Simulation summary

r²SCAN gives Na6Si2O7 (space group P1) an average volume per atom of 13 A^3/atom.